DFT results

- rearranged, fluorinated (-111) surface of monoclinic HfO2 with fluorine on it, after exchange of 1.5 oxygen atoms per square nanometer for 2 F each, removal of one surface atom as HfF4(g), 1.31 nm^2 surface supercell: r2SCAN+rVV10 (remark: not checked against measurements; a rebuilt layer, which a real surface needn't reach; an upper bound) removal energy at the easiest site found, with any ligands taken from the surface 2.74 eV
- BHBr2/Mo(111) adsorption system: RPBE//rev-vdW-DF2 (remark: the same calculation in rev-vdW-DF2 missed its lab check on binding energies) free energy of adsorption with harmonic vibrational contributions at 200 °C and 10 Pa -0.71 eV, free energy of adsorption with harmonic vibrational contributions at 300 °C and 10 Pa -0.45 eV, free energy of adsorption with harmonic vibrational contributions at 400 °C and 10 Pa -0.20 eV
- Ir2Si-terminated MnP-type IrSi(101) / 2.4 O atoms per nm² / Ir2Si-terminated MnP-type IrSi(101) junction, layers listed bottom to top, parallel close-packed rows, the two electrodes aligned: PBEsol + spin-orbit coupling + Landauer transport (remark: the same calculation in r2SCAN missed its lab check on sharp joins of pure metals; an idealized interface; may not be converged) AR 6.19 fΩ m², ⟨R⟩, average electron reflection probability 60.5 %, Landauer–Büttiker conductance per unit area 0.09778 ×10¹⁵ S/m²
- splitting of SiF3–CH3 (a cluster mimicking low-k organosilica) at the Si–C bond by HF under aqueous conditions, microsolvated by 2 extra waters, 1 mol/L etchant, associative route: ωB97M-V/SMD//B3LYP-D4 (remark: this method missed its lab check) in vacuo electronic energy contribution to the free energy of activation at 25 °C 96.4 kJ mol⁻¹, continuum solvation term of the activation Gibbs energy ΔG‡ at 25 °C -4.9 kJ mol⁻¹, zero-point energy contribution to the Gibbs free energy of activation at 25 °C 0.6 kJ mol⁻¹, thermal enthalpy component of the free energy barrier at 25 °C -1.6 kJ mol⁻¹, entropic contribution (−TΔS‡) to the Gibbs free energy of activation at 25 °C 52.2 kJ mol⁻¹
- pristine Cu2O(111) surface, reaction HfCl4 → HfCl3* + Cl* (dissociative adsorption), periodic surface cell, 1.24 nm²: RPBE//r2SCAN+rVV10 (remark: r2SCAN+rVV10 missed its lab check on barriers; the reference surface relaxed to a lower form) energy barrier measured from the adsorbed state -0.10 eV, E_TS − E(separated reactants) -0.99 eV, energy barrier of the reverse step 0.29 eV, effective energy barrier (largest climb from any state to any later state on the path) 0.00 eV
- cubic Sc2O3 in Ia-3, F on O's site, charge -1, atom: Sc with 5 O at 2.04 to 2.26 Å and 1 F at 2.60 Å, 2.6 Å from the defect: HSE06 ΔSCF on r2SCAN geometries (remark: such values missed their lab check, which had only other elements) Sc 2p BE shift referenced to the same crystallographic site in the pristine host -2.94 eV, Sc 2p XPS chemical shift vs. the mean of all scandium sites in the defect-free crystal -2.97 eV
- bare NiAl(110), surface Al atom (bonded to 6 Ni and 4 Al, and to F of the adsorbate; 0.1 Å above the adsorbate-free surface's top heavy atom; one of 2 alike) beside reacted XeF2 (split into Xe (with no bond to the surface) and 2 × F (on Al)), coverage 1.08 per nm²: PBEsol ΔSCF on r2SCAN+rVV10 geometries (remark: its lab check passed, but had no case like this; other products may be lower) Al 2p3/2 chemical shift referenced to the substrate's own Al 2p3/2 line 0.49 eV
- Ge-H oxidation step for SiGe in aqueous PAA (peracetic acid) modeled with the Ge(GeH3)2(SiH3)-H cluster, oxidation in a single elementary step, 1 molar etchant, 3 more waters included explicitly: LC-ωPBE-D3(BJ)/SMD//B3LYP-D4 (remark: this method missed its lab check) Gibbs free energy of the reactant complex relative to the separated reactants at 25 °C 17.9 kJ mol⁻¹, free-energy barrier from the separated reactants for formation of the Ge–O and H–O bonds with cleavage of the Ge–H and O–O bonds at 25 °C 138.8 kJ mol⁻¹, ΔG_PC relative to isolated reactants (T = 25 °C) -342.5 kJ mol⁻¹
- interstitial O in the stack W(110)/amorphous Al2O3/W(110), with 6.2 additional O/nm², N = 8.8×10¹³ cm⁻², inside the electrode at 3.3 Å from interface 1: HSE06 (remark: one site in one model; only its sign was checked against measurements) change in n-type Schottky barrier height, ΔSBH_n (positive with rising EWF) 0.00 eV
- SiH3SiH2SiH2(ads) → SiH3SiH2(ads) + SiH2(ads) on hexagonal MoSi2(10-11) (Si termination): harmonic transition-state theory on r2SCAN+rVV10//rev-vdW-DF2 (remark: the same calculation in rev-vdW-DF2 missed its lab check on barriers; a bond is so stretched that an adsorbate may be little more than its pieces; the saddle has no imaginary mode on a rigid slab; a lower path, on which other bonds change too, may exist; the barrier may be far too high, as the path may not begin at the reactant's lowest pose) decadic logarithm of the forward rate coefficient in s⁻¹ at 200 °C 5.7, decadic logarithm of the forward rate coefficient in s⁻¹ at 300 °C 7.1, decadic logarithm of the forward rate coefficient in s⁻¹ at 400 °C 8.0, base-10 logarithm of the per-site reverse rate constant in s⁻¹ at 300 °C and unit coverages 1.2
- H interstitial in amorphous In-Ga-Zn-O (In:Ga:Zn = 1:3:6): HSE06 (remark: a learned potential made the glass; not checked against measurements; the RPA puts such levels lower in energy) standard deviation across samples of the (+1/-1) charge transition level, using the most stable site for each charge state (hydride only for charge -1) 0.18 eV
- RhCl(CO)2·(CH3)2NNH2 adduct preceding gas-phase protolysis to Rh(CH3N(CH3)NH)(CO)2 and HCl, total electron spin 0: ωB97X-D3(BJ) length of the Rh–Cl bond that is cleaved in the reaction 2.34 Å, Mayer bond order of the Rh–Cl bond broken in the reaction 0.67, length of the H–N bond that is cleaved in the reaction 1.02 Å, Mayer bond order of the H–N bond broken in the reaction 0.96, Rh–N distance (bond formed in the reaction) 2.18 Å, rhodium-nitrogen bond order from Mayer analysis for the bond that the reaction forms 0.35
- Si-I, substitutional rhodium: r²SCAN (remark: the spin is unsure) unpaired electron number in the q = +1 state 0.0, unpaired electron number in the q = 0 state 1, unpaired electron number in the q = -1 state 0.0, on-site magnetic moment of Rh in the 0 charge state, integrated over the PAW sphere 0.21 μ_B
- aqueous-phase reaction of HF, aided by H3O⁺, with the silicon nitride model compound Si(NHSiH3)(OH)2-NHSiH3 to break the Si–N bond, 3 additional explicit water molecules, 1 M preassociated etchant, associative pathway: PBE0-D3(BJ)/SMD//B3LYP-D4 (remark: this method missed its lab check; the change with temperature is unreliable; rough, as its top isn't a saddle; ωB97M-V's Si-N barriers are far below those from measured etch rates) log10 k (Eyring, per bond, k in s⁻¹, 80 °C, 1 M preassociated etchant) 6.4
- compacted amorphous SiO2, one Cl2 molecule, at the bottleneck of one simulation cell, within a ring of 8 Si and 8 O, centered 2.12 Å from the nearest atom of the unperturbed glass, shortest contact Cl···O 2.65 Å: r2SCAN+rVV10 (remark: the glass is a bond-switching model; for the intact gas, which may also react with the glass; a lower path may be missing) length of the diffusive jump over the energy barrier 2.8 Å, maximum displacement of any glass atom between the initial and final states of the hop 0.7 Å, saddle-point energy of that single hop relative to its higher-energy endpoint (lower-precision settings) 0.84 eV, diffusion barrier of that individual hop from its more stable site, with coarser settings 1.61 eV
- Ga–P oxidation by H2O2(aq) in GaP modeled as the Ga(OH)2(H2O)-PH2 cluster, with 3 extra water molecules treated explicitly, 1 mol L⁻¹ etchant, oxidation via a multistep mechanism: ωB97M-V/C-PCM//B3LYP-D4 (remark: this method missed its lab check; in ωB97M-V/SMD it lies below a neighboring minimum, so is no barrier from that side; includes the metal's uptake of water; the metal may hold too few waters) ΔG(TS3, Ga–P cleavage) vs. separated reactants at 25 °C -326.6 kJ mol⁻¹
- gas-phase reaction Si(CH3)3(OCH3) + SiH(OSiH3)3 → SiH(CH3)3 + Si(OCH3)(OSiH3)3, second reactant: a molecular model of a hydride; surface modeled: silica: ωB97M-V//ωB97X-D3(BJ) (remark: not checked against measurements) enthalpy change from reactants to products at 298 K -13.8 kJ mol⁻¹, Gibbs free energy of the products relative to the reactants at 100 °C and 1 bar -15.6 kJ mol⁻¹, Gibbs free energy of the products relative to the reactants at 200 °C and 1 bar -15.6 kJ mol⁻¹, Gibbs free energy of the products relative to the reactants at 300 °C and 1 bar -15.5 kJ mol⁻¹, Gibbs free energy of the products relative to the reactants at 400 °C and 1 bar -15.4 kJ mol⁻¹
- bare W(110) versus amorphous Si3N4 with 4.3 NH2 and 4.3 NH per nm², initial uptake of HfI4 after the inhibitor acetic acid (100 Pa; a full layer wherever it stays), precursor at 10 Pa: transition-state theory on rev-vdW-DF2//r2SCAN+rVV10 (no better than guessing on published processes) (remark: this method missed its lab check on sticking probabilities; first steps on ideal surfaces, not a film's selectivity; one patch of a glass that a learned potential made; the slab has a lower form; this approach missed its lab check on selectivity; uptake on Si3N4 may be too low; uptake on W(110) may be too low) log10 of the uptake selectivity for W(110) over Si3N4 (ratio of rates) at 150 °C -39.7, log10 of the uptake selectivity for W(110) over Si3N4 (ratio of rates) at 250 °C -32.0, log10 of the uptake selectivity for W(110) over Si3N4 (ratio of rates) at 350 °C -26.8
- Si-doped rutile TiO2 (1 Si replacing Ti in 8 formula units), (001) epilayer, in-plane biaxial strain -2%, space group C2/m, rutile prototype axes a ≤ b, monodomain, strain clamped, T = 0 K: PBEsol (remark: the same calculation in r2SCAN+rVV10 missed its lab check; undoped rutile TiO2 comes out much too soft) lowest principal static dielectric constant 78.0, principal static dielectric constant ε_2 (ε_1 ≤ ε_2 ≤ ε_3) 89.9, static relative permittivity ε_r (maximum principal value) 123
- excess Cu atom in non-crystalline HfSiO4, q = +1, mean over supercells: r²SCAN (remark: not checked against measurements; a learned potential made the glass) migration barrier over 10 Å from the lowest-energy site 1.06 eV
- amorphous multicomponent oxide with In, Ga and Zn cations in a mole ratio of 2:1:3, Zn atom (neighbours O at 1.89, 1.96 and 2.16 Å; H at 1.69 Å; nearest metal Ga at 2.64 Å; 1.69 Å from the defect) at an O vacancy holding one H (charge 0; as H on metal; the missing O was bonded to 2 In, 1 Ga and 1 Zn; nearest metals Zn at 2.1 Å, In at 2.2 Å, In at 2.2 Å, Ga at 2.2 Å and Zn at 3.4 Å): HSE06 on r2SCAN geometries (remark: not checked against measurements; a learned potential made the glass; the isotropic part lacks core polarization; this form is never the stable one in HSE06) a_iso(⁶⁷Zn) 41.0 MHz, smallest-magnitude principal component of the zinc-67 hyperfine interaction 37.4 MHz, zinc-67 principal hyperfine parameter A of intermediate magnitude 38.4 MHz, largest-magnitude principal value of the ⁶⁷Zn hyperfine tensor 47.3 MHz
- near-interfacial V_O defect with one Cl atom added, a-SiO2 on a-InGaZnO4, model #2, distance from interface 1 into the amorphous InGaZnO4: 1.2 Å: HISS (remark: one site in one model; the defect moves or rebonds away from this site; a nearby site is lower; a lower structure may be missing; not checked against measurements) detachment energy of chlorine as a free atom when the Fermi level lies at the valence band edge of amorphous InGaZnO4 -0.02 eV, energy released on binding a free Cl atom, with the Fermi level at mid-gap of amorphous InGaZnO4 1.76 eV
- gas-phase ion-pair formation e⁻ + SiMe2F → SiMeF⁺ + CH3⁻ + e⁻: PBE0-D3(BJ)//ωB97X-D3(BJ) (remark: not checked against measurements) 0 K thermochemical limit for the reaction 11.21 eV
- gaseous AlCl(AsH3), name: (arsine)chloroaluminium: ωB97X-D3(BJ) Al Hirshfeld charge 0.18 e, Cl Hirshfeld charge -0.27 e, Hirshfeld charge on the arsine ligand 0.09 e
- thermal ALD of Ru on Ru(0001) from Ru(CH2CHCH2)2(cod), then O2, then NH3, doses: 10 Pa for 2 s then 100 Pa for 10 s then 100 Pa for 10 s, with 5 s purges, cod: 1,5-cyclooctadiene: a mean-field microkinetic model on rev-vdW-DF2 (worse than guessing on published processes) (remark: this model missed its lab check; the model has no sink for the precursor's carbon, so any that stays limits growth; no sign that the precursor is stable; rests on which adsorbates are assumed to crowd each other; the precursor may go on decomposing, so the real window may end far lower; the film may be impure; the window has gaps) T_max of the ALD window (temperature scan from 50 to 400 °C) 400 °C
- the aqueous cleavage of the Si-N bond of Si(NH2)3-N(SiH3)2 (a cluster model of silicon nitride) by water (helped by F⁻), 3 further explicit waters, etchant at 1 mol/L, associative path: PBE0-D3(BJ)/SMD//B3LYP-D4 (remark: this method missed its lab check) Gibbs free energy of the reactant complex relative to the separated reactants at 25 °C 18.0 kJ mol⁻¹, G(TS1) − ΣG(isolated reactants) at 25 °C (Si–O bond formation and 2 H transfers) 83.4 kJ mol⁻¹, G_rel of the intermediate (adduct, 25 °C, separated reactants as reference) 8.9 kJ mol⁻¹, G(TS2) − ΣG(isolated reactants) for Si–N bond breaking with 2 H transfers at 25 °C 84.6 kJ mol⁻¹, ΔG_PC relative to isolated reactants (T = 25 °C) -15.5 kJ mol⁻¹
- reaction HiPr-amd* → iPr-amd* + H* on Co/Si-terminated CoSi2(110), HiPr-amd: N,N'-diisopropylacetamidine, iPr-amd: N,N'-diisopropylacetamidinate: optB88-vdW//rev-vdW-DF2 (remark: not checked against measurements) ΔE_r (each adsorbed species calculated separately) -0.15 eV
- isolated Mo atom on Cu(100) precovered with 1/4 monolayer of Cl: r2SCAN+rVV10 (remark: the added element's arrangement is assumed) shortest distance to an Cl atom at the most stable adsorption site 2.45 Å, height above the topmost atom of the clean surface at the most stable adsorption site 0.49 Å, Bader charge at the lowest-energy site 1.25 e, absolute value of the Hirshfeld-projected spin moment on the adatom, most stable site 2.65 μ_B
- layered Ruddlesden-Popper perovskite Ba4Zr3O10, stress-free, space group Cmce, the ideal Ruddlesden-Popper cell's axes a ≤ b: PBEsol (remark: not checked against measurements; its symmetry isn't settled) mean octahedron–anion–octahedron bond angle 174.1 deg, maximum angular distortion of the unit cell from 90° 0.1 deg
- borosilicate glass with four B to 15 Si (modelled as Si30B8O72), reaction Si-O + H2O → Si-OH + H-O of one molecule with one Si-O bond, mean over 3 typical bonds: r2SCAN on r2SCAN+rVV10 geometries (remark: barely checked against measurements; the glass is a bond-switching model; probably about 0.2 eV too low, to judge by coupled cluster on molecules; at some sites a higher saddle may lie on the way) TS energy (relative to the isolated molecule and bare glass) 1.44 eV, activation barrier ΔE‡ referenced to the molecule's most stable precursor state at the bond 1.66 eV
- near-interface oxygen vacancy in a-HfO2/a-InGaZn4O7, d = 0.2 Å from interface 1 into a-HfO2, first shell 2 Hf / 1 Zn: HSE06 (remark: one site in one model; shallow levels aren't counted; the defect moves or rebonds away from this site; a lower structure may be missing) stable charge state across the a-InGaZn4O7 band gap 2 e
- gaseous BH2, name: boron dihydride: ωB97M-V//ωB97X-D3(BJ) change in cation energy upon geometry optimization from the neutral structure -0.86 eV